Simulation summary

HISS run on TaRh2Al, (110) film, about 10 Å thick, with Sn for the outermost Al finished: average DOS within approximately ±0.2 eV of the Fermi level = 0.448 states/eV per atom
HSE12s run on LaAuGaAl2, (100)-oriented film, ~9 Å thick ({100} of the parent tetragonal lattice) finished: computed E_gap = 0.00 eV